Simulation summary

## Sr3In2O6 (102) (I4/mmm)
DFT (r2SCAN) results
remark: may be polar
surface formation energy: 0.9 J/m^2